HfZrO₄ [No. 4], tantalum substitutional on hafnium (Ta_{Hf}), atomically ordered alloy
functional: DFT-r2SCAN
nearest-neighbor Ta-O distance (charge state -5): 2.01 Å
magnitude of the Ta displacement from its lattice site for defect charge -5: 0.72 Å